[TiO(C2H4O2)2(H2O)3]²⁺(aq), distorted octahedral, singlet, ligand bound by 2 carboxyl O, protonated at carboxyl O ×2; ligand, in any protonation state: acetate | B3LYP-D4/C-PCM with no outer waters | shortest bond length from Ti to the ligand's carboxyl O: 2.037 Å | longest bond length from Ti to the ligand's carboxyl O: 2.054 Å | bond length from Ti to oxo: 1.614 Å | shortest bond length from Ti to water: 2.065 Å | longest bond length from Ti to water: 2.544 Å